First-principles data

Sc₂TeS in R3m, No. 160 by DFT (r2SCAN) -> wavelength (dip in reflectance) 420 nm, reflectance (dip in reflectance) 30 %